(101) surface of α-cristobalite SiO₂ with a single-silanol density of 4.9 nm⁻², surface Si atom (bonded to 3 O, and to N of the adsorbate; 1.4 Å below the adsorbate-free surface's top heavy atom) beside the adsorbed product of the step OH* + aniline → NHPh* + H2O, adsorption density 0.61 nm⁻² by HSE06 ΔSCF on r2SCAN+rVV10 geometries (remark: its lab check passed, but had no case like this; the product may have lower forms) => Si 2p3/2 binding energy (referenced to the vacuum level of the adsorbate-free surface, calibrated to one measured line) 108.29 eV, Si 2p3/2 CLS relative to the substrate component -0.40 eV
InGaZnO4 (P2/m), Li on Zn's site next to N on O's site, with its cations ordered, in its lowest form at each charge by DD-r2SCAN (remark: the supercell may bias an open shell's anisotropy; not checked against measurements) => lowest principal value of the elastic dipole tensor for q = +3, E_F = E_VBM (positive = expansive) 7.4 eV, intermediate principal double-force moment of the defect (elastic dipole, positive = expansive), charge +3, Fermi level at the top of the valence band 12.2 eV, most positive principal value of the elastic dipole tensor for charge state +3, Fermi level pinned at the VBM (positive for an expansive defect) 22.7 eV
Ni₂Si (Pnma, no. 62), Si_Ni-V_Ni pair by PBEsol (remark: the same calculation in r2SCAN missed its lab check on diffusion in compounds) => migration barrier along c 1.52 eV, E_a of diffusion along [001], formation energy included, stoichiometric material at 300 °C 4.47 eV, diffusion barrier along [001] with the lowest metastable state along the pathway as the energy zero 1.41 eV
CH₃N(C)CH₂C(CH₂)O/Ni(111) by rev-vdW-DF2 (remark: this method missed its lab check) => E_f (vs. CH₄(g), NH₃(g), H₂O(g), H₂(g)) 4.92 eV
gas-phase conversion of CuI to Cu(NH₂NH) via protonolysis by N₂H₄ with release of HI by ωB97M-V//ωB97X-D3(BJ) (remark: this method missed its lab check on transition metals' reaction enthalpies) => enthalpy change of the reaction at 298 K 189.1 kJ/mol, reaction Gibbs free energy (T = 100 °C, p = 1 bar) 187.3 kJ/mol, reaction Gibbs free energy (T = 200 °C, p = 1 bar) 186.5 kJ/mol, reaction Gibbs free energy (T = 300 °C, p = 1 bar) 185.5 kJ/mol, reaction Gibbs free energy (T = 400 °C, p = 1 bar) 184.4 kJ/mol
clean TiN (100) facet, reaction MoCl5 → MoCl4* + Cl* at a full inhibitor layer of butyltrihydroxysilane (bound by Si(nBu)(OH)3 → SiC4H11O3* + ½ H2; 5.6 per nm²), less one molecule per cell,, 1.78 nm² supercell by rev-vdW-DF2//r2SCAN+rVV10 (remark: not checked against measurements; an unconfirmed saddle; the adsorbed precursor is ionized, so this holds only at about one per cell) => activation barrier relative to the adsorbed state 0.63 eV
HF-exposed hydroxylated m-ZrO₂(-111) (starting surface 4.5 bridging OH/nm², HF uptake 4.5 per nm²), 1.33 nm² surface cell by RPBE//r2SCAN+rVV10 (remark: a rebuilt layer, which a real surface needn't reach) => vacuum level offset between the modified and unmodified surfaces (modified minus unmodified), referenced to the bulk-like region of the slab 0.64 eV
five-coordinate site of α-AlF₃(01-12), ligand transfer F* + BCl3 → Cl* + BFCl2, which hands Cl to a top Al atom (originally bonded to 5 F), 1.92 nm² surface cell by transition-state theory on rev-vdW-DF2//r2SCAN+rVV10 (remark: r2SCAN+rVV10 missed its lab check on barriers; a lower path may exist; the products lie above the transition state; the saddle may be that of another motion) => lg(r/s⁻¹) per free surface site at 150 °C, starting from the gas at a pressure of 1 Torr 3.7, lg(r/s⁻¹) per free surface site at 250 °C, starting from the gas at a pressure of 1 Torr 3.1, lg(r/s⁻¹) per free surface site at 350 °C, starting from the gas at a pressure of 1 Torr 2.8, log10 k (k in s⁻¹) at 150 °C, starting from the adsorbed state 7.3, log10 k (k in s⁻¹) at 250 °C, starting from the adsorbed state 8.4, log10 k (k in s⁻¹) at 350 °C, starting from the adsorbed state 9.1
SiF₃CH₃ on Si-terminated hexagonal MoSi₂(10-11) by rev-vdW-DF2 (remark: this method missed its lab check on binding energies) => adsorption free energy in the harmonic approximation at 200 °C and 10 Pa 0.82 eV, adsorption free energy in the harmonic approximation at 300 °C and 10 Pa 1.04 eV, adsorption free energy in the harmonic approximation at 400 °C and 10 Pa 1.26 eV
4-layer stack of BN in Ab Ba Ab Ba stacking, sites labeled bottom to top, uppercase for anions and lowercase for cations by r2SCAN+rVV10 => cell parameter a (kept at the isolated-layer value) 2.498 Å
clean Ge(100)-p(2×2) with buckled dimers, recoil ejection of Ge from the surface, kick along the outward normal to the Ge atom, which has 4 Ge-Ge bonds to the surface and lies 1.62 Å below the highest atom, 1.28 nm² cell at 0 K by r2SCAN molecular dynamics (remark: this method missed its lab check on differences between elements' cohesive energies; it probably has to squeeze past another atom) => recoil energy threshold 8.82 eV, recoil threshold energy normalised by the frozen-atom removal energy 1.33
the first transition state in the aqueous cleavage of the Si-N bond of Si(OH)3-NHSi(CH3)3 (a cluster model of SiCN) by HF2⁻, 3 further explicit waters, etchant at 1 mol/L, associative path; at this point: Si-F forms by B3LYP-D4/C-PCM => Si(central)–N(leaving) bond length 1.817 Å, magnitude of the imaginary vibrational frequency 189 cm-1, length of the partially formed Si-F bond 2.263 Å, bond angle between the attacking and departing groups 80 degrees